ωB97M-V/SMD//B3LYP-D4 gives the second transition state in the aqueous cleavage of the Ge-Ge bond of Ge(OGeH3)(GeH3)2-GeH3 (a cluster model of germanium under its native oxide) by HF2⁻ (3 further explicit waters, etchant at 1 mol/L, direct path with no adduct; at this point: H transfer) a central Ge atomic charge (IAO) of 0.95 e and an IAO charge on the leaving Ge of -0.16 e.
rev-vdW-DF2 predicts that CH3CHCHNCH3* → CH3CCHNCH3* + H* on Al/Cu-terminated θ-CuAl2(101) (remark: not checked against measurements; the surface itself rearranges) has a reaction energy for separately adsorbed reactants and products of 0.12 eV.
HSE06 hybrid DFT gives Nb on Ti's site in rhombohedral BaTiO3 (R3m) (remark: this method missed its lab check on levels) a ZPL for capture of a valence-band hole (initial charge state 0) of 3.45 eV, an E_rel (h⁺ capture at q = 0) of 0.95 eV, a mean phonon energy ħω for hole capture at q = 0 of 78 meV, a Huang–Rhys factor S (lower bound, hole capture, q = 0) of 12.2, a ΔEb (classical, nonradiative hole capture, q = 0) of 1.64 eV and a PL band maximum ħω_max for radiative capture of a VBM hole in charge state 0 of 2.50 eV.
rev-vdW-DF2//r2SCAN+rVV10 gives the reaction H(g) + CH3* → CH4(g) (abstraction by a radical) at a surface C atom on otherwise H-covered diamond(001)-2×1 (co-adsorbed H on an adjacent C, slab supercell with 1.01 nm² surface area per side) (remark: r2SCAN+rVV10 missed its lab check on barriers) an activation barrier relative to the adsorbed state of 1.05 eV, an energy of the transition state above the separated reactants of 1.02 eV, a reverse barrier from the adsorbed products of 1.99 eV and an energetic span δE, max(Ej − Ei) with state j after state i, desorption included of 1.05 eV.
PBE0-D3(BJ)/SMD//B3LYP-D4 predicts that the breaking of the Si–O bond of Si(CH3)2–O by the OH⁻ ion in aqueous solution, in the Si(CH3)2O(SiH2O)3 ring representing a low-k organosilicate (explicit solvation by 3 further H2O, 1 mol dm⁻³ etchant, by an associative mechanism) (remark: this method missed its lab check) has a Gibbs free energy barrier at 25 °C (largest rise from the reactants or any preceding minimum) of 73.7 kJ/mol and a common logarithm of the transition-state theory (TST) rate per bond per second in 1 molar etchant at 25 °C of -0.1.
r2SCAN+rVV10 gives the band of the bend of OH bonded to Hf and Si (mixed with the Si-O stretch of OH bonded to Si; bend of OH bonded to Si; 2 modes per cell) at the reacting site before the step Hf-O-H* + Zr(NMe2)4 → Hf-O-Zr(NMe2)3* + HNMe2 (earlier: HfCl4 binds at O-H and loses Cl as HCl, then H2O replaces the grafted group's Cl with OH, releasing HCl (three times)) on hydroxylated α-cristobalite SiO2(101) (single silanols, 4.9 OH/nm²) (in-plane cell area of 1.6 nm²) a portion of the band attributable to the stated motion of 36 %.
r2SCAN+rVV10 + harmonic transition-state theory on rescaled r2SCAN geometries and vibrations gives I interstitial migration in AlTiN2 (I41/amd, no. 141) (I on the N site with that atom kicked out in the ground state, along the fastest diffusion direction, in the (001) plane) (remark: not checked against measurements; the small cell strains the interstitial, raising its energy; the small cell strains the saddle, raising its energy; one saddle of the network is mostly a move of host atoms, with an assumed prefactor; a lower path may have been missed; most of the impurity would be trapped at vacancies, so a measured diffusivity would be lower; reaching this path from the most stable site may cost more) a base-10 logarithm of the diffusivity D (m²/s) at 100 °C of -62.3, a base-10 logarithm of the diffusivity D (m²/s) at 400 °C of -37.9, a base-10 logarithm of the diffusivity D (m²/s) at 800 °C of -26.5, a diffusion Ea (local Arrhenius slope, 400 °C) of 4.07 eV and a base-10 logarithm of the Arrhenius prefactor for diffusion in m²/s at 400 °C of -7.4.
r2SCAN ΔSCF on r2SCAN+rVV10 geometries gives a surface Co atom (bonded to 9 Co, and to Cl of the adsorbate; 0.1 Å above the adsorbate-free surface's top heavy atom; one of 8 alike) beside the adsorbed product of the step TaCl5 → TaCl4* + Cl* on bare Co(0001) (coverage 1.19 per nm²) (remark: its lab check passed, but had no case like this; its calibration, in a metal, may not carry over; the product may have lower forms; about the mean of a spin-split line) a Co 2p3/2 binding energy (referenced to the Fermi level, calibrated to one measured line) of 778.25 eV.
optB88-vdW//rev-vdW-DF2 predicts that the reaction Mo(HCl)(NH)* → Mo(NH)* + HCl* on Mo/N-terminated β-Mo2N(001) (remark: this method puts whole depositions too far uphill; the program warned about an electronic state) has a reaction energy for separately adsorbed reactants and products of 0.15 eV.
r2SCAN+rVV10 predicts that Au_3 supported on the 0.5 ML (2×1) phase of O chemisorbed in the threefold hollows of W(110) (lowest-energy geometry found, no chemical reaction with the support) (remark: this method missed its lab check) has an Eb = [n E_adatom/slab − E_cluster/slab − (n − 1) E_slab]/n of 0.15 eV, a detachment energy of one atom to an isolated adatom of 0.29 eV, a formation energy per metal atom (reference: bulk metal) of 0.18 eV and an E_bind per atom, free-atom reference (positive = stable) of 3.64 eV.
rev-vdW-DF2//r2SCAN+rVV10 gives a rearranged form of bare monoclinic ZrO2(001), after adsorbing 8.4 HF per nm² (1.07 nm² cell) (remark: a rebuilt layer, which a real surface needn't reach) a change in vacuum level on surface modification, aligned to the potential in the slab interior of -0.33 eV.
HISS predicts that a pair made of an Al vacancy and a Si dopant on an Al site (V_Al–Si_Al) in AlN (total magnetization (μB): 1 for q = -1, 0 for q = -2, metastable minimum for q = -1) (remark: from an extrapolated curve; such barriers missed their lab check, and real ones can be far lower) has a classical barrier for hole capture at charge state -2 (configuration-coordinate diagram) of 1.40 eV.
LAK on r2SCAN geometries gives Sb-site-doped GaSb (F-43m) with 2.7×10²⁰ C atoms per cm³ (1.56% of that sublattice) (neutral dopant repeated periodically, cell clamped at the dopant-free r2SCAN+rVV10 lattice, SO coupling ignored) (remark: the same calculation in HSE06 missed its lab check) a shift of the absorption edge to higher energy of 0.194 eV, a hole optical mass of 0.318 m0 and a bare plasma energy of 1.09 eV.
G0W0@ωB97X-D3(BJ)//ωB97X-D3(BJ) gives gaseous CoO(OH)2 (name: dihydroxooxocobalt) (remark: not checked against measurements) a binding energy of occupied level 7 counted down from the HOMO, degenerate levels counted once of 12.5 eV, a binding energy of occupied level 8 counted down from the HOMO, degenerate levels counted once of 12.5 eV, a binding energy of occupied level 9 counted down from the HOMO, degenerate levels counted once of 12.6 eV, a binding energy of occupied level 10 counted down from the HOMO, degenerate levels counted once of 13.0 eV, a binding energy of occupied level 11 counted down from the HOMO, degenerate levels counted once of 13.5 eV and a binding energy of occupied level 12 counted down from the HOMO, degenerate levels counted once of 14.0 eV.
HSE06 hybrid DFT predicts that a Rh dopant on a Mg site (Rh_Mg) in ZnMgSe2 (P-4m2, no. 115) (ordered phase of the alloy) (remark: less sure for a partly filled d or f shell; a charge may not be stable; the host's gap may be too narrow) has a (+2/+1) CTL above the VBM of 0.10 eV and a (+2/+1) CTL below the CBM of 2.85 eV.
rev-vdW-DF2 predicts that Ni(Me-amd) adsorbed on Al-terminated NiAl(100) (Me-amd: N,N'-dimethylacetamidinate) has a nearest-neighbour Ni_ads–Al_surf distance of 2.37 angstrom, a shortest Ni(adsorbate)–Ni(surface) bond length of 2.72 angstrom, a nearest-neighbour N_ads–Al_surf distance of 1.95 angstrom, a nearest-neighbour C_ads–Al_surf distance of 2.16 angstrom, a Ni–N bond length in the adsorbate of 2.04 angstrom and a largest C-N bond length inside the adsorbate of 1.52 angstrom.
rev-vdW-DF2 on r2SCAN+rVV10 geometries gives the reaction P=O + HCl → P(Cl)-OH of one molecule with one P=O bond in Si32P4O74 supercell representing PSG with Si/P = 8 (one typical site, bond length 1.45 Å, first shell of attacked P: O at 1.45, 1.55, 1.55, 1.59 Å, first shell of double-bonded O: 1 P) (remark: barely checked against measurements; the glass is a bond-switching model; probably about 0.2 eV too low, to judge by coupled cluster on molecules) a relative TS energy ΔETS (w.r.t. the gas-phase reactant and guest-free glass) of 1.19 eV and an activation energy relative to the molecule's lowest-energy state next to the bond of 1.40 eV.
r2SCAN + one-dimensional multiphonon theory with HSE06 coupling predicts that a pair made of a Si vacancy and an Al dopant on a Si site (V_Si–Al_Si) in 4H-SiC (P63mc, no. 186) (hk configuration on Si sites, total magnetic moment 3 μ_B for q = -2 and 2 μ_B for q = -3) (remark: the spin is unsure; the pair isn't bound at some charges; such values missed their lab check badly, and real capture can be far faster) has an electron trapping cross-section at 300 K, direct multiphonon mechanism, trap charge -2 before capture of 3.2e-20 cm².
r2SCAN meta-GGA predicts that Co dissolved in TaN (P-62m, no. 189) (chemical potentials bounded by the elemental phases or spontaneous vacancy formation, competing compounds not considered) (remark: not checked against measurements; may not be converged with the cell's size; this route is in doubt) has an equilibrium activation energy for diffusion by the interstitial mechanism, relative to its most stable site (Ta-rich limit) of 4.56 eV and an equilibrium activation energy for diffusion by the interstitial mechanism, relative to its most stable site (N-rich limit) of 7.26 eV.
r2SCAN meta-GGA predicts that an O atom (bonded to 4 Zn; 3.25 Å from the defect) at interstitial H (charge +1; as a hydroxyl; nearest metals Ga at 2.4 Å, Zn at 2.5 Å, Zn at 2.6 Å, Zn at 2.8 Å and Ga at 2.9 Å) in non-crystalline Ga-Zn oxide of metal composition Ga:Zn = 1:2 (remark: not checked against measurements; a learned potential made the glass; includes a lasting rearrangement of the glass; without the cell's charged background, about 0.2 eV higher per unit of positive charge; with the core hole its sign may differ) has an initial-state O 1s core-level binding energy shift relative to the O average in the defect-free film of 0.01 eV and an initial-state ΔBE(O 1s) vs. the same atom without the defect of -0.04 eV.
r2SCAN+rVV10 gives La-doped m-HfO2 (P21/c), 6.25 cat% La, with 1.56% compensating O vacancies (Hf30La2O63 SQS supercell, one configuration, matched to the polar phase's (001) plane at +3% biaxial strain, own lowest-energy orientation) (remark: not checked against measurements) a ΔE vs. polar Pca21 film of -74.4 meV per formula unit.
RPBE on r2SCAN geometries gives amorphous Ru50Ti50 with one Ti atom replaced by B (averaged over sites) (remark: not checked against measurements; a learned potential made the glass; only 1 site gave a value) a site-substitution energy against elemental bulk B and Ti of 1.28 eV.
RPBE on r2SCAN geometries gives Ga interstitial migration in NbC (Fm-3m, no. 225) (remark: not checked against measurements; the ideal crystal is unstable in this method) a migration barrier in all three dimensions of 2.76 eV, a formation energy of the highest transition state for Ga migration, referenced to bulk Ga of 10.08 eV, a true interstitial energy above the ground-state configuration on a host lattice site of 0.59 eV and an Em for the direct interstitial mechanism, solute never residing on a host site of 2.17 eV.
PBE0-D3(BJ)//ωB97X-D3(BJ) predicts that the gas-phase reaction of Al(CH3)2Cl with CH3C(O)OH to form Al(CH3C(O)O)(CH3)Cl by proton transfer and CH4 elimination (remark: the same calculation in ωB97M-V missed its lab check on activation energies) has a singlet TS enthalpy relative to isolated reactants (T = 298 K) of -92.7 kJ/mol.
r2SCAN meta-GGA gives an O atom (bonded to 2 In and 2 Zn at 1.99 to 2.22 Å) in non-crystalline In-Zn oxide of metal composition In:Zn = 1:2 (no defects, quench #5) (remark: such values missed their lab check; a learned potential made the glass) a ¹⁷O quadrupole coupling C_Q (eQV_zz/h) of 2.62 MHz and an EFG asymmetry parameter η of 0.22.
HSE06 on r2SCAN geometries predicts that an O atom (bonded to 3 In; 2.84 Å from the defect) at interstitial H (charge -1; as a hydroxyl; nearest metals Ga at 2.3 Å, In at 2.3 Å, In at 2.6 Å, In at 2.9 Å and Ga at 2.9 Å) in amorphous In-Ga-Zn oxide (In:Ga:Zn = 3:2:1) (remark: such values missed their lab check; a learned potential made the glass; it may ionize in a larger cell; metals trap two of the electrons, and in HSE06 such forms are almost never as stable as charge +1) has a ¹⁷O quadrupole coupling C_Q (eQV_zz/h) of 5.92 MHz.
r2SCAN+rVV10 predicts that the reaction Si-O + HF → Si-F + H-O of one molecule with one Si-O bond in La2Si2O7 with an amorphous structure (product, at a typical 1.61 Å Si–O bond, attacked Si bonded to 4 O, leaving O to 1 Si and 3 La at 94°, 96° and 145° to the bond) (remark: a learned potential made the glass; other bonds change too; the attacked bond doesn't fully break) has an atoms-in-molecules (AIM) charge on the Si undergoing attack of 3.24 e, a net atomic charge of the leaving O from Bader analysis of -1.49 e, a Bader charge of the fluorine from the molecule of -0.86 e and a Bader charge on the transferred H atom of 0.66 e.
r2SCAN+rVV10 predicts that MoO2Cl2/GaN(10-10)-(NH2,H) with one NH2 on every top Ga and one H on every top N (molecular adsorption, coverage 1.01 nm⁻²) (remark: not checked against measurements) has an adsorption energy (negative if bound) of -1.74 eV.
transition-state theory on r2SCAN+rVV10 predicts that the reaction As-As + H2 → As-H + H-As of one molecule with one As-As bond in As2Se3 with an amorphous structure (d(As–As) = 2.54 Å for a single typical bond, attacked As: 2 Se, 1 As, leaving As: 2 Se, 1 As, at 86/96° to the bond) (remark: not checked against measurements; a learned potential made the glass; no tunnelling or back reaction) has a pre-exponential factor including the ZPE term at 900 °C (log10 of the value in s⁻¹) of 11.9.
r2SCAN meta-GGA gives amorphous Ga2O3 with one added Ca atom (charge state +2, averaged over the lowest-energy site in each cell) (remark: this method missed its lab check; a learned potential made the glass) a d_min(Ca–X), X = any neighbouring atom of 2.23 angstrom.
optB86b-vdW on r2SCAN geometries gives Pt diffusing by the vacancy mechanism in Ta2C (P-3m1, no. 164) (substituting for Ta, as a complex with a vacant Ta site) (remark: not checked against measurements; activation energies built on it missed their lab check) an activation energy for migration within the (001) plane of 2.85 eV, an upper bound on the migration barrier for three-dimensional diffusion of 5.55 eV and an E_saddle,max (solute hops) − E_min (solute–vacancy pair) of 1.90 eV.
rev-vdW-DF2 predicts that an ordered monolayer of the alcohol C12H26O (R-OH → RO* + H*, R = dodecyl, H* on a surface anion) on clean (110) facet of RuO2 (molecules packed at 2.55 per nm², 1 to a cell) (remark: this kind of calculation missed its lab check; r2SCAN+rVV10's magnetism here may be an artefact; such changes were mostly too negative; without spin, though the layer may be magnetic) has a ΔWF upon coating of -0.85 eV.